Simulation summary

According to r2SCAN meta-GGA, La3Pt2Ge4(010) in C2/m, monoclinic (4.3 Å film) has an average distance from each atom to its closest neighbor of 2.606 Å, a film thickness t from the outermost nuclear positions of 2.719 Å and a shortest interatomic distance d_min of 2.411 Å.
At the DFT (PBEsol) level, a thin film exposing the (010) face of LiFePb2O6 (about 8 Å thick (on the ordered crystal's own axes), with Zr for the outermost Pb) shows an average distance from each atom to its closest neighbor of 1.887 Å, a vertical height h between the lowest and highest atoms of 6.563 Å and a separation between a replacement atom and the closest atom in the rest of the thin film of 1.945 Å.
At the r2SCAN meta-GGA level, the (101) surface of Ti3FeIr2 in P4/mmm (8.4 Å film) shows an average distance from each atom to its closest neighbor of 2.498 Å, a film thickness t from the outermost nuclear positions of 7.373 Å and a shortest interatomic distance d_min of 2.337 Å.
At the r2SCAN+rVV10 level, an ultrathin sheet of W2SeTe3 in Cm, monoclinic (1 layer) shows an average distance from each atom to its closest neighbor of 2.627 Å, a vertical height h between the lowest and highest atoms of 3.679 Å, a unit-cell parameter a of 3.475 Å and a unit cell dimension b of 6.015 Å.